Computed values

MgCd2Te3 in Imm2 by PET-MAD-S 1.6 (machine-learned potential) => formation energy -0.75 eV/atom
RbLi2BiCl6 in No. 148 by SevenNet-l3i5 (machine-learned potential) => formation energy -1.58 eV/atom